crystal & space group & case & method & remark & enthalpy of formation [eV/atom] \\
\hline
PbSc$_{3}$O & Pm$\bar{3}$m, no. 221 & - & HSE06 & - & -1.39 \\
V$_{3}$CoP$_{4}$ & Pm, no. 6 & - & HSE06 & - & -0.75 \\
Bi$_{2}$Ba$_{5}$OTe & P4/mmm, no. 123 & - & r²SCAN & - & -1.78 \\
Pt$_{3}$La & Pm$\bar{3}$m, no. 221 & - & LDA & - & -0.83 \\
NiPt$_{2}$Mg & P4/mmm, no. 123 & spins ferromagnetic & mBEEF & doubtful: it includes the strain energy of another functional's geometry & -0.59 \\
AgScO$_{2}$ & P3m1, no. 156 & - & r²SCAN & - & -2.43 \\
NbGaF3 & Pm-3m & - & r2SCAN-L & - & -1.74 \\
HfGe2SiO8 & Immm & - & PBEsol & - & -2.34 \\